Computed values

crystal  symmetry  system  functional  remark  defect formation energy [eV]
Hf$_3$Sn$_2$S$_2$Se$_8$  No. 164  neutral vacancy on the sulfur sublattice (VS), 45-atom supercell, elemental reference states  PET-OMat-S+D3(BJ) (machine-learned potential)  -  1.6
In$_5$GaAs$_5$Sb  No. 8  neutral arsenic interstitial ($\mathrm{As_{i}}$), 36-atom supercell, elemental reference states  PET-OMAD-S+D3(BJ) (machine-learned potential)  -  2.0
Zr$_2$Pt$_3$NiSi$_4$  No. 115  neutral vacancy on the silicon sublattice (VSi) (site 2 of 3), 40-atom supercell, elemental reference states  SOGGA  doubtful: it includes the strain energy of another functional's geometry  2.5
Li$_2$CaPbCl$_6$  No. 146  neutral calcium-on-lithium antisite defect (CaLi) (site 2 of 2), 30-atom supercell, elemental reference states  DFT (PBEsol)  -  -0.2
RbGeF$_2$Cl  No. 11  neutral argon interstitial ($\mathrm{Ar_{i}}$), 40-atom supercell, elemental reference states  PET-OMat-S+D3(BJ) (machine-learned potential)  -  0.8
CrIrPt2  P4/mmm  neutral Ir-on-Cr antisite, 32-atom cell, from the pure elements  DFT (PBEsol)  -  1.6
SrAu3Ag2  P6/mmm  neutral Au vacancy, 36-atom cell, from the pure elements  MACE-MPA-0 (machine-learned potential)  -  1.0
Li$_2$RhGa  No. 216  neutral rhodium-on-gallium antisite defect (RhGa), 32-atom supercell, elemental reference states  rSCAN  doubtful: it includes the strain energy of another functional's geometry  1.7
MgIrZn$_2$O$_6$  No. 146  neutral vacancy on the iridium sublattice (VIr), 40-atom supercell, elemental reference states  HSE06 hybrid DFT  doubtful: it includes the strain energy of another functional's geometry  9.4
Ca$_2$Rh$_3$NiGa$_4$  No. 115  neutral calcium interstitial ($\mathrm{Ca_{i}}$), 30-atom supercell, elemental reference states  rMS-RPBEl  doubtful: it includes the strain energy of another functional's geometry  3.7
SrMg$_2$PtGe  No. 107  neutral vacancy on the strontium sublattice (VSr), 25-atom supercell, elemental reference states  r2SCAN-L  doubtful: it includes the strain energy of another functional's geometry  3.3
Ba$_9$SrCa$_2$  No. 123  neutral carbon interstitial ($\mathrm{C_{i}}$), 24-atom supercell, elemental reference states  MACE-MPA-0 (machine-learned potential)  -  1.4
Ti$_3$Nb$_3$Si$_4$  No. 38  neutral vacancy on the silicon sublattice (VSi) (site 3 of 3), 30-atom supercell, elemental reference states  HSE06 hybrid DFT  doubtful: it includes the strain energy of another functional's geometry  3.8
Sc$_2$InN$_3$  No. 47  neutral scandium-on-indium antisite defect (ScIn), 48-atom supercell, elemental reference states  r2SCAN meta-GGA  -  -4.8
TiGaF6  R-3  neutral Ti vacancy, 32-atom cell, from the pure elements  r2SCAN meta-GGA  doubtful: the reference from which the result counts may be unsound  6.9
Hf$_4$TaC$_5$  No. 166  neutral vacancy on the carbon sublattice (VC) (site 1 of 3), 30-atom supercell, elemental reference states  DFT (PBEsol)  doubtful  1.3